We ran HSE03 on Pb$_3$S$_2$Se in C2/m, no. 12 (shear strain of +4.5% between the [001] and [010] directions) and found that its theoretical band gap is 0.53 eV. In the lab, Si (Fd-3m) at ambient pressure shows a bulk modulus of 98 GPa (isothermal). We ran PET-OMAD-S (machine-learned potential) on diamond cubic Si in Fd-3m (at 1.5 GPa) and found that its bulk modulus is 94 GPa. We ran r²SCAN on Hf$_2$TiCN$_2$ in Imm2, no. 44 (+1.5% (001) biaxial strain) and found that its longest distance from N to its first shell of neighbours is 2.279 Å and its strain normal to the (001) plane is -0.789 %. When BaHCl in P63/mmc (on the lattice of SrHCl) is calculated with HSE03, the theoretical smallest direct gap is 4.505 eV. When HfZrCl$_8$ in P2, no. 3 is calculated with PBE (remark: doubtful), the mean electron effective mass is 5.84 electron masses. When NaMnO$_2$ in P$\bar{1}$, no. 2 is calculated with PW91, the net magnetic moment is 0.00 μB per atom. When YTaO$_4$ in Pmma, no. 51 is calculated with PBE (remark: doubtful: it includes the strain energy of another functional's geometry), the energy relative to the Pmn21 order is 156.9 meV/atom. We ran LDA on PbSiGe$_2$ in Pmm2, no. 25 and found that its shear modulus (Hill average) is 40.36 GPa, its Young's modulus (Hill average) is 99.52 GPa, its Poisson's ratio (Hill average) is 0.233, its longitudinal speed of sound in a polycrystal is 4.251 km/s, its transverse speed of sound in a polycrystal is 2.508 km/s and its elastic Debye temperature is 284.4 K. We ran PBE on TiSi$_2$C$_2$Sn in P3m1, no. 156 (at 8 GPa) and found that its density of states within about 0.2 eV of the Fermi level is 0.416 states/eV per atom and its largest spin moment on one atom is 0.123 μB. We ran LDA on a sheet of Si3C5 (-0.8% biaxial strain in its plane) and found that its energy relative to the unstrained cell is 2.398 meV/atom and its mean in-plane stress, positive in tension is -2.561 N/m. We ran WC on PtV in P4/mmm, no. 123 (using the PtMn cell parameters) and found that its density of states within about 0.4 eV of the Fermi level is 0.967 states/eV per atom. When Al$_4$TeSe$_2$S in P3m1, no. 156 is calculated with PET-MAD-S 1.6+D3(BJ) (machine-learned potential), the elastic constant C44 is 8.53 GPa and the Poisson's ratio (Hill average) is 0.250.